First-principles data

When L12 GeNi₃ (#221) (under 4 GPa) is calculated with DFT (PBEsol) (remark: doubtful), the bulk resistivity at room temperature is 34.5 μΩ·cm.